DFT results

Formula, Space group, Case, Method, Remark, Result, experiment
KPrS2, R-3m, -, rMS-RPBEl, -, DOS spin polarization near EF 100 %; highest spin moment of any atom 1.934 Bohr magnetons, -
Au-Ag-In compound Au15AgIn4, P4/mmm, "Al-on-In substitution (Al_In) (site 2 of 2), on 1 of 8 sublattice sites", DFT-PBEsol, -, average DOS within approximately ±0.4 eV of the Fermi level 0.326 states/eV per atom, -
La3AlO, Pm-3m, -, DFT-HSE06, -, average DOS within approximately ±0.4 eV of the Fermi level 0.495 states/eV per atom, -
Ti5CN4, I4/mmm, -, DFT-HSE06, -, average DOS within approximately ±0.4 eV of the Fermi level 0.315 states/eV per atom, -
SiAsS, P-1, "2D slab, 4-layer", revTPSS, doubtful: the cell may not be fully relaxed, effective mass of electrons 0.36 mₑ, -
AgSbO3, C2/m, "neutral H at an interstitial site (H_i), 30-atom supercell", DFT-HSE06, -, calculated width of the largest electronic gap close to EF 1.382 eV; calculated energy gap between occupied and unoccupied states 0.000 eV, undoped AgSbO3 (phase not stated): band gap = 2.4 eV
Ti-Pt-Ga compound TiPt2Ga, Pmmn, "neutral antisite Ga on the Ti sublattice (Ga_Ti), 32-atom supercell, referenced to the pure elements", DFT-r2SCAN, -, energy of formation 1.74 eV, -
Ni-Cu compound NiCu3, -, "(001) thin film, approximately 13 Å in thickness, {10-10}-oriented with respect to the parent hexagonal axes", DFT-HSE06, -, average DOS within approximately ±0.2 eV of the Fermi level 0.272 states/eV per atom, -
EuZn2Sb2 (europium zinc antimonide), P-3m1, "In-on-Zn substitution (In_Zn), biaxially strained by -2% in the ordered crystal's own (0001) plane, 1 out of 12", DFT-r2SCAN, -, average DOS within approximately ±0.4 eV of the Fermi level 0.377 states/eV per atom; DOS spin polarization near EF 72.49 %; total magnetic moment per cell 42.51 Bohr magnetons; highest spin moment of any atom 6.910 Bohr magnetons, -
TaRu3Ge2, P4/mmm, "(101) surface, 11.4 Å film", PET-OMAD-S (machine-learned potential), -, γ_surf 2.10 J/m^2, -
Mg-Ru-Ga compound MgRuGa, -, "(100) thin film, roughly 10 angstroms thick, using the ordered phase's crystallographic axes, outermost gallium atoms replaced by aluminum", DFT-PBEsol, -, average DOS within approximately ±0.2 eV of the Fermi level 0.568 states/eV per atom, -
Nb3WSe8 (niobium tungsten selenide), Cm, -, DFT-r2SCAN, -, average DOS within approximately ±0.4 eV of the Fermi level 0.529 states/eV per atom, -